formula & functional & remark & log10 of the thermal desorption rate constant k$_{des}$ in s⁻¹ at 200 °C & log10 of the thermal desorption rate constant k$_{des}$ in s⁻¹ at 300 °C & log10 of the thermal desorption rate constant k$_{des}$ in s⁻¹ at 400 °C \\
\hline
SiH$_{2}$F$_{2}$/Mo(111) & detailed balance with unit sticking on optB88-vdW//rev-vdW-DF2 & the same calculation in rev-vdW-DF2 missed its lab check on binding energies; some starts fell apart, so it may be short-lived & 1.5 & 4.0 & 5.8 \\